## In-Ga-Zn oxide (amorphous, 10:1:1 metal atomic ratio), O atom (bonded to 3 In; to 4 In without the defect; 3.85 Å from the defect) at an O vacancy with one H 2.3 Å away (charge -1; as H on metal; the missing O was bonded to 3 In; the metals nearest to the vacant site are In at 1.5 Å, In at 1.9 Å, In at 2.3 Å, In at 3.1 Å and In at 3.5 Å)
r2SCAN meta-GGA results
remark: not checked against measurements; a learned potential made the glass; it may ionize in a larger cell; metals trap two of the electrons, and in HSE06 such forms are almost never as stable as charge +1; without the cell's charged background, about 0.2 eV higher per unit of positive charge; with the core hole its sign may differ
initial-state ΔBE(O 1s) vs. the O mean in the defect-free film: -0.35 eV
defect-induced initial-state shift in the O 1s binding energy of the same atom: -0.04 eV

## amorphous gallium-zinc oxide (5:1 Ga:Zn), O atom (bonded to 3 Ga; 3.46 Å from the defect) at an O vacancy (charge 0; the missing O was bonded to 3 Ga; nearest metals Ga at 1.6 Å, Ga at 1.7 Å, Ga at 2.1 Å, Zn at 2.8 Å and Ga at 3.0 Å)
r2SCAN meta-GGA results
remark: not checked against measurements; a learned potential made the glass; with the core hole its sign may differ
initial-state ΔBE(O 1s) vs. the O mean in the defect-free film: -0.40 eV
defect-induced initial-state shift in the O 1s binding energy of the same atom: -0.05 eV

## In-Ga-Zn oxide (amorphous, 1:2:1 metal atomic ratio), O atom (bonded to 3 In and 1 Ga; 3.41 Å from the defect) at an O vacancy (charge +2; the missing O was bonded to 1 In and 2 Zn; nearest metals Zn at 2.0 Å, In at 2.0 Å, Zn at 2.1 Å, Ga at 3.5 Å and In at 3.7 Å)
r2SCAN meta-GGA results
remark: not checked against measurements; a learned potential made the glass; includes a lasting rearrangement of the glass; without the cell's charged background, about 0.2 eV higher per unit of positive charge; with the core hole its sign may differ
initial-state ΔBE(O 1s) vs. the O mean in the defect-free film: 0.40 eV
defect-induced initial-state shift in the O 1s binding energy of the same atom: 0.20 eV

## In-Ga-Zn oxide (amorphous, 2:1:2 metal atomic ratio), O atom (bonded to 2 In and 1 Zn; to 2 In, 1 Ga and 1 Zn without the defect; 3.31 Å from the defect) at an O vacancy (charge 0; the missing O was bonded to 2 In, 1 Ga and 1 Zn; nearest metals Zn at 1.5 Å, Ga at 1.6 Å, In at 2.7 Å, In at 2.7 Å and Zn at 3.2 Å)
r2SCAN meta-GGA results
remark: not checked against measurements; a learned potential made the glass; with the core hole its sign may differ
initial-state ΔBE(O 1s) vs. the O mean in the defect-free film: -0.53 eV
defect-induced initial-state shift in the O 1s binding energy of the same atom: -0.18 eV

## In-Ga-Zn oxide (amorphous, 2:3:1 metal atomic ratio), O atom (bonded to 2 Ga and 1 Zn; 3.11 Å from the defect) at interstitial H (charge +1; as a hydroxyl; nearest metals Ga at 2.3 Å, Zn at 2.5 Å, In at 2.6 Å, Ga at 3.0 Å and In at 3.2 Å)
r2SCAN meta-GGA results
remark: not checked against measurements; a learned potential made the glass; without the cell's charged background, about 0.2 eV higher per unit of positive charge; with the core hole its sign may differ
initial-state ΔBE(O 1s) vs. the O mean in the defect-free film: 0.27 eV
defect-induced initial-state shift in the O 1s binding energy of the same atom: -0.02 eV

## amorphous indium-zinc oxide (1:5 In:Zn), O atom (neighbours In at 2.01 Å (which has 4 O), Zn at 2.01 Å (4 O), Zn at 2.12 Å (4 O), Zn at 2.27 Å (4 O); 2.29 Å from the defect) at an O vacancy (charge 0; the missing O was bonded to 1 In and 3 Zn; nearest metals Zn at 1.7 Å, Zn at 1.9 Å, Zn at 2.0 Å, In at 2.6 Å and Zn at 3.1 Å)
r2SCAN meta-GGA results
remark: not checked against measurements; a learned potential made the glass; it may ionize in a larger cell; with the core hole its sign may differ
initial-state ΔBE(O 1s) vs. the O mean in the defect-free film: -0.01 eV
defect-induced initial-state shift in the O 1s binding energy of the same atom: 0.60 eV

## In-Ga-Zn oxide (amorphous, 3:1:1 metal atomic ratio), O atom (bonded to 3 In and 1 Zn; 3.07 Å from the defect) at an O vacancy holding one H (charge +1; as H on metal; the missing O was bonded to 2 In and 2 Zn; nearest metals Zn at 1.9 Å, Zn at 1.9 Å, In at 2.1 Å, In at 2.5 Å and Zn at 3.7 Å)
r2SCAN meta-GGA results
remark: not checked against measurements; a learned potential made the glass; without the cell's charged background, about 0.2 eV higher per unit of positive charge; with the core hole its sign may differ
initial-state ΔBE(O 1s) vs. the O mean in the defect-free film: -0.02 eV
defect-induced initial-state shift in the O 1s binding energy of the same atom: -0.06 eV

## amorphous In-Ga-Zn oxide (In:Ga:Zn = 4:2:3), O atom (bonded to 1 In, 1 Ga and 1 Zn; 2.41 Å from the defect) at interstitial H (charge +1; as a hydroxyl; nearest metals In at 2.6 Å, In at 2.7 Å, In at 2.8 Å, In at 2.9 Å and Ga at 3.1 Å)
r2SCAN meta-GGA results
remark: not checked against measurements; a learned potential made the glass; without the cell's charged background, about 0.2 eV higher per unit of positive charge; with the core hole its sign may differ
initial-state ΔBE(O 1s) vs. the O mean in the defect-free film: 0.50 eV
defect-induced initial-state shift in the O 1s binding energy of the same atom: 0.24 eV

## amorphous gallium-zinc oxide (2:1 Ga:Zn), O atom (bonded to 1 Ga and 2 Zn; 2.95 Å from the defect) at an O vacancy (charge 0; the missing O was bonded to 2 Ga and 1 Zn; nearest metals Ga at 1.2 Å, Ga at 1.5 Å, Zn at 2.7 Å, Ga at 3.5 Å and Zn at 3.6 Å)
r2SCAN meta-GGA results
remark: not checked against measurements; a learned potential made the glass; includes a lasting rearrangement of the glass; with the core hole its sign may differ
initial-state ΔBE(O 1s) vs. the O mean in the defect-free film: -0.44 eV
defect-induced initial-state shift in the O 1s binding energy of the same atom: 0.31 eV

## amorphous indium-gallium oxide (1:5 In:Ga), O atom (bonded to 2 Ga; 2.84 Å from the defect) at an O vacancy holding two H (charge 0; as two H on metals; the missing O was bonded to 1 In and 2 Ga; nearest metals Ga at 1.6 Å, Ga at 2.1 Å, In at 2.4 Å, Ga at 3.2 Å and Ga at 3.6 Å)
r2SCAN meta-GGA results
remark: not checked against measurements; a learned potential made the glass; with the core hole its sign may differ
initial-state ΔBE(O 1s) vs. the O mean in the defect-free film: -1.30 eV
defect-induced initial-state shift in the O 1s binding energy of the same atom: -0.01 eV

## amorphous gallium-zinc oxide (1:2 Ga:Zn), O atom (bonded to 3 Ga; 3.29 Å from the defect) at interstitial H (charge +1; as a hydroxyl; nearest metals Zn at 2.4 Å, Zn at 2.4 Å, Zn at 2.4 Å, Ga at 2.6 Å and Zn at 2.8 Å)
r2SCAN meta-GGA results
remark: not checked against measurements; a learned potential made the glass; includes a lasting rearrangement of the glass; without the cell's charged background, about 0.2 eV higher per unit of positive charge; with the core hole its sign may differ
initial-state ΔBE(O 1s) vs. the O mean in the defect-free film: 0.22 eV
defect-induced initial-state shift in the O 1s binding energy of the same atom: 0.08 eV

## amorphous Ga-Zn oxide (Ga:Zn = 1:1), O atom (bonded to 4 Zn; 2.91 Å from the defect) at an O vacancy (charge 0; the missing O was bonded to 1 Ga and 3 Zn; nearest metals Zn at 1.6 Å, Ga at 1.6 Å, Zn at 1.8 Å, Ga at 3.0 Å and Zn at 3.0 Å)
r2SCAN meta-GGA results
remark: not checked against measurements; a learned potential made the glass; with the core hole its sign may differ
initial-state ΔBE(O 1s) vs. the O mean in the defect-free film: 0.46 eV
defect-induced initial-state shift in the O 1s binding energy of the same atom: 0.04 eV

## amorphous indium-zinc oxide (1:2 In:Zn), O atom (bonded to 1 In and 3 Zn; to 2 In and 2 Zn without the defect; 2.90 Å from the defect) at interstitial H (charge -1; as a hydroxyl; nearest metals Zn at 2.2 Å, Zn at 2.2 Å, Zn at 2.6 Å, In at 2.7 Å and In at 2.9 Å)
r2SCAN meta-GGA results
remark: not checked against measurements; a learned potential made the glass; it may ionize in a larger cell; metals trap two of the electrons, and in HSE06 such forms are almost never as stable as charge +1; without the cell's charged background, about 0.2 eV higher per unit of positive charge; with the core hole its sign may differ
initial-state ΔBE(O 1s) vs. the O mean in the defect-free film: -0.04 eV
defect-induced initial-state shift in the O 1s binding energy of the same atom: -0.62 eV

## amorphous In-Ga oxide (In:Ga = 1:1), O atom (bonded to 1 In and 2 Ga; 3.71 Å from the defect) at an O vacancy with one H 3.7 Å away (charge -1; as H on metal; the missing O was bonded to 1 In and 2 Ga; the metals nearest to the vacant site are In at 1.5 Å, In at 2.0 Å, In at 2.4 Å, In at 3.3 Å and Ga at 3.3 Å)
r2SCAN meta-GGA results
remark: not checked against measurements; a learned potential made the glass; it may ionize in a larger cell; metals trap two of the electrons, and in HSE06 such forms are almost never as stable as charge +1; without the cell's charged background, about 0.2 eV higher per unit of positive charge; with the core hole its sign may differ
initial-state ΔBE(O 1s) vs. the O mean in the defect-free film: 0.28 eV
defect-induced initial-state shift in the O 1s binding energy of the same atom: -0.01 eV

## In-Ga-Zn oxide (amorphous, 3:2:1 metal atomic ratio), O atom (bonded to 3 In and 1 Zn; to 3 In and 2 Zn without the defect; 2.19 Å from the defect) at an O vacancy holding one H (charge +1; as H on metal; the missing O was bonded to 2 In, 1 Ga and 1 Zn; nearest metals Ga at 1.8 Å, Zn at 2.1 Å, In at 2.2 Å, In at 2.5 Å and In at 3.4 Å)
r2SCAN meta-GGA results
remark: not checked against measurements; a learned potential made the glass; without the cell's charged background, about 0.2 eV higher per unit of positive charge; with the core hole its sign may differ
initial-state ΔBE(O 1s) vs. the O mean in the defect-free film: 0.11 eV
defect-induced initial-state shift in the O 1s binding energy of the same atom: 0.55 eV

## In-Ga-Zn oxide (amorphous, 2:1:3 metal atomic ratio), O atom (bonded to 1 In and 2 Ga; 2.53 Å from the defect) at an O vacancy holding two H (charge 0; as two H on metals; the missing O was bonded to 3 In and 1 Zn; nearest metals In at 2.0 Å, In at 2.1 Å, Zn at 2.5 Å, In at 2.6 Å and Zn at 3.2 Å)
r2SCAN meta-GGA results
remark: not checked against measurements; a learned potential made the glass; with the core hole its sign may differ
initial-state ΔBE(O 1s) vs. the O mean in the defect-free film: 0.07 eV
defect-induced initial-state shift in the O 1s binding energy of the same atom: -0.02 eV

## In-Ga-Zn oxide (amorphous, 5:1:3 metal atomic ratio), O atom (bonded to 3 In and 1 Zn; 2.68 Å from the defect) at an O vacancy with one H 3.7 Å away (charge +1; as H on metal; the missing O was bonded to 3 In and 1 Zn; the metals nearest to the vacant site are Zn at 1.6 Å, In at 2.1 Å, In at 2.6 Å, Zn at 3.0 Å and In at 3.0 Å)
r2SCAN meta-GGA results
remark: not checked against measurements; a learned potential made the glass; without the cell's charged background, about 0.2 eV higher per unit of positive charge; with the core hole its sign may differ
initial-state ΔBE(O 1s) vs. the O mean in the defect-free film: 0.09 eV
defect-induced initial-state shift in the O 1s binding energy of the same atom: -0.07 eV

## In-Ga-Zn oxide (amorphous, 1:1:4 metal atomic ratio), O atom (bonded to 4 Zn; 2.58 Å from the defect) at an O vacancy with one H 3.4 Å away (charge -1; as H on metal; the missing O was bonded to 1 Ga and 2 Zn; the metals nearest to the vacant site are Zn at 1.6 Å, Zn at 1.7 Å, Zn at 2.1 Å, Zn at 2.2 Å and Zn at 3.3 Å)
r2SCAN meta-GGA results
remark: not checked against measurements; a learned potential made the glass; it may ionize in a larger cell; metals trap two of the electrons, and in HSE06 such forms are almost never as stable as charge +1; includes a lasting rearrangement of the glass; without the cell's charged background, about 0.2 eV higher per unit of positive charge; with the core hole its sign may differ
initial-state ΔBE(O 1s) vs. the O mean in the defect-free film: -0.11 eV
defect-induced initial-state shift in the O 1s binding energy of the same atom: -0.12 eV

## amorphous Ga2O3, O atom (bonded to 3 Ga; 3.28 Å from the defect) at an O vacancy (charge +2; the missing O was bonded to 4 Ga; nearest metals Ga at 2.1 Å, Ga at 2.2 Å, Ga at 2.3 Å, Ga at 2.5 Å and Ga at 3.4 Å)
r2SCAN meta-GGA results
remark: not checked against measurements; a learned potential made the glass; without the cell's charged background, about 0.2 eV higher per unit of positive charge; with the core hole its sign may differ
initial-state ΔBE(O 1s) vs. the O mean in the defect-free film: 0.34 eV
defect-induced initial-state shift in the O 1s binding energy of the same atom: 0.35 eV

## amorphous indium-zinc oxide (5:1 In:Zn), O atom (of a hydroxyl; neighbours In at 2.05 Å (which has 4 O), In at 2.18 Å (6 O); H at 0.978 Å; 0.98 Å from the defect) at interstitial H (charge -1; as a hydroxyl; nearest metals In at 2.7 Å, In at 2.7 Å, In at 2.9 Å, In at 3.3 Å and In at 3.3 Å)
r2SCAN meta-GGA results
remark: not checked against measurements; a learned potential made the glass; metals trap two of the electrons, and in HSE06 such forms are almost never as stable as charge +1; includes a lasting rearrangement of the glass; without the cell's charged background, about 0.2 eV higher per unit of positive charge; with the core hole its sign may differ
initial-state ΔBE(O 1s) vs. the O mean in the defect-free film: 0.74 eV
defect-induced initial-state shift in the O 1s binding energy of the same atom: 0.77 eV

## reduced-density amorphous InGaZnO₄ (ρ = 4.75 g cm⁻³), O atom (bonded to 1 In and 3 Zn; 2.73 Å from the defect) at two interstitial H from a split H2 (charge 0; as one H on metal and a hydroxyl; the metals nearest to either H are Zn at 1.9 Å, In at 1.9 Å, Ga at 2.4 Å, In at 2.5 Å and Zn at 3.2 Å)
r2SCAN meta-GGA results
remark: not checked against measurements; a learned potential made the glass; with the core hole its sign may differ
initial-state ΔBE(O 1s) vs. the O mean in the defect-free film: 0.20 eV
defect-induced initial-state shift in the O 1s binding energy of the same atom: -0.27 eV

## amorphous In-Ga-Zn oxide (In:Ga:Zn = 3:1:2), O atom (bonded to 4 In and 1 Zn; to 3 In and 1 Zn without the defect; 3.10 Å from the defect) at an O vacancy holding two H (charge +2; as one H on metal and a hydroxyl; the missing O was bonded to 4 In; nearest metals In at 2.1 Å, In at 2.3 Å, In at 2.3 Å, In at 2.6 Å and Ga at 3.5 Å)
r2SCAN meta-GGA results
remark: not checked against measurements; a learned potential made the glass; without the cell's charged background, about 0.2 eV higher per unit of positive charge; with the core hole its sign may differ
initial-state ΔBE(O 1s) vs. the O mean in the defect-free film: 0.00 eV
defect-induced initial-state shift in the O 1s binding energy of the same atom: 0.15 eV

## amorphous indium-zinc oxide (2:1 In:Zn), O atom (bonded to 3 In and 1 Zn; 2.79 Å from the defect) at an O vacancy holding two H (charge 0; as two H on metals; the missing O was bonded to 4 In; nearest metals In at 1.9 Å, In at 2.1 Å, In at 2.4 Å, In at 2.6 Å and In at 3.4 Å)
r2SCAN meta-GGA results
remark: not checked against measurements; a learned potential made the glass; with the core hole its sign may differ
initial-state ΔBE(O 1s) vs. the O mean in the defect-free film: 0.21 eV
defect-induced initial-state shift in the O 1s binding energy of the same atom: 0.06 eV

## amorphous indium-zinc oxide (1:3 In:Zn), O atom (bonded to 2 In and 2 Zn; 3.67 Å from the defect) at interstitial H (charge -1; as H on metal; nearest metals Zn at 1.6 Å, Zn at 1.7 Å, Zn at 2.7 Å, In at 2.9 Å and Zn at 3.2 Å)
r2SCAN meta-GGA results
remark: not checked against measurements; a learned potential made the glass; usually not the lowest form at this charge; includes a lasting rearrangement of the glass; without the cell's charged background, about 0.2 eV higher per unit of positive charge; with the core hole its sign may differ
initial-state ΔBE(O 1s) vs. the O mean in the defect-free film: -0.60 eV
defect-induced initial-state shift in the O 1s binding energy of the same atom: 0.02 eV

## amorphous In-Ga-Zn oxide (In:Ga:Zn = 1:4:1), O atom (bonded to 2 Ga and 1 Zn; to 2 Ga and 2 Zn without the defect; 3.04 Å from the defect) at an O vacancy holding one H (charge -1; as H on metal; the missing O was bonded to 1 In, 1 Ga and 1 Zn; nearest metals Zn at 2.2 Å, Ga at 2.2 Å, In at 2.5 Å, Ga at 2.8 Å and Zn at 3.1 Å)
r2SCAN meta-GGA results
remark: not checked against measurements; a learned potential made the glass; it may ionize in a larger cell; metals trap two of the electrons, and in HSE06 such forms are almost never as stable as charge +1; without the cell's charged background, about 0.2 eV higher per unit of positive charge; with the core hole its sign may differ
initial-state ΔBE(O 1s) vs. the O mean in the defect-free film: 0.29 eV
defect-induced initial-state shift in the O 1s binding energy of the same atom: -0.06 eV

## amorphous In-Ga oxide (In:Ga = 2:1), O atom (bonded to 1 In and 2 Ga; 3.67 Å from the defect) at interstitial H (charge +1; as a hydroxyl; nearest metals In at 2.5 Å, In at 2.6 Å, In at 2.8 Å, Ga at 2.9 Å and In at 3.0 Å)
r2SCAN meta-GGA results
remark: not checked against measurements; a learned potential made the glass; includes a lasting rearrangement of the glass; without the cell's charged background, about 0.2 eV higher per unit of positive charge; with the core hole its sign may differ
initial-state ΔBE(O 1s) vs. the O mean in the defect-free film: 0.16 eV
defect-induced initial-state shift in the O 1s binding energy of the same atom: 0.00 eV

## amorphous indium-gallium oxide (3:1 In:Ga), O atom (neighbours Ga at 1.94 Å (which has 5 O), In at 2.05 Å (6 O), In at 2.09 Å (6 O)), defect-free, quenched sample 7
r2SCAN meta-GGA results
remark: not checked against measurements; a learned potential made the glass
initial-state ΔBE(O 1s) vs. the O mean in the defect-free film: -0.31 eV

## amorphous In-Zn oxide (In:Zn = 1:1), O atom (bonded to 1 In and 3 Zn; to 2 In and 2 Zn without the defect; 2.40 Å from the defect) at an O vacancy holding one H (charge +1; as H on metal; the missing O was bonded to 2 In and 2 Zn; nearest metals Zn at 1.9 Å, In at 2.1 Å, In at 2.2 Å, Zn at 2.3 Å and Zn at 3.0 Å)
r2SCAN meta-GGA results
remark: not checked against measurements; a learned potential made the glass; without the cell's charged background, about 0.2 eV higher per unit of positive charge; with the core hole its sign may differ
initial-state ΔBE(O 1s) vs. the O mean in the defect-free film: 0.25 eV
defect-induced initial-state shift in the O 1s binding energy of the same atom: 0.34 eV

## In-Ga-Zn oxide (amorphous, 1:3:6 metal atomic ratio), O atom (bonded to 5 Zn; 2.90 Å from the defect) at an O vacancy (charge 0; the missing O was bonded to 1 Ga and 3 Zn; nearest metals Zn at 1.5 Å, Ga at 1.6 Å, Zn at 2.0 Å, Zn at 2.7 Å and Zn at 3.5 Å)
r2SCAN meta-GGA results
remark: not checked against measurements; a learned potential made the glass; with the core hole its sign may differ
initial-state ΔBE(O 1s) vs. the O mean in the defect-free film: -0.27 eV
defect-induced initial-state shift in the O 1s binding energy of the same atom: -0.11 eV

## amorphous indium-gallium oxide (1:2 In:Ga), O atom (bonded to 1 In and 2 Ga; 3.19 Å from the defect) at an O vacancy (charge 0; the missing O was bonded to 2 Ga; nearest metals Ga at 1.6 Å, Ga at 1.7 Å, Ga at 2.6 Å, In at 3.3 Å and In at 3.5 Å)
r2SCAN meta-GGA results
remark: not checked against measurements; a learned potential made the glass; with the core hole its sign may differ
initial-state ΔBE(O 1s) vs. the O mean in the defect-free film: 0.52 eV
defect-induced initial-state shift in the O 1s binding energy of the same atom: 0.05 eV

## In-Ga-Zn oxide (amorphous, 1:3:2 metal atomic ratio), O atom (bonded to 1 In, 1 Ga and 1 Zn; 2.52 Å from the defect) at an O vacancy with one H 2.5 Å away (charge -1; as H on metal; the missing O was bonded to 2 In, 1 Ga and 1 Zn; the metals nearest to the vacant site are In at 1.8 Å, In at 1.9 Å, Ga at 2.3 Å, Zn at 2.5 Å and Zn at 3.7 Å)
r2SCAN meta-GGA results
remark: not checked against measurements; a learned potential made the glass; metals trap two of the electrons, and in HSE06 such forms are almost never as stable as charge +1; without the cell's charged background, about 0.2 eV higher per unit of positive charge; with the core hole its sign may differ
initial-state ΔBE(O 1s) vs. the O mean in the defect-free film: -0.51 eV
defect-induced initial-state shift in the O 1s binding energy of the same atom: -0.30 eV

## In₂O₃ in the amorphous phase, O atom (bonded to 4 In; 2.30 Å from the defect) at an O vacancy holding one H (charge +1; as H on metal; the missing O was bonded to 4 In; nearest metals In at 1.9 Å, In at 2.2 Å, In at 2.2 Å, In at 2.7 Å and In at 3.4 Å)
r2SCAN meta-GGA results
remark: not checked against measurements; a learned potential made the glass; without the cell's charged background, about 0.2 eV higher per unit of positive charge; with the core hole its sign may differ
initial-state ΔBE(O 1s) vs. the O mean in the defect-free film: -0.12 eV
defect-induced initial-state shift in the O 1s binding energy of the same atom: -0.04 eV